{"compound": "Ca2Mn2Si4O11(OH)4·2H2O", "space_group": "C2", "method": "r2SCAN+U and HSE06", "ω_LO,max [cm^-1]": 3757}
{"compound": "Pd2SnO6", "space_group": "C2/m", "method": "r2SCAN and r2SCAN+rVV10", "ω_LO,max [cm^-1]": 634}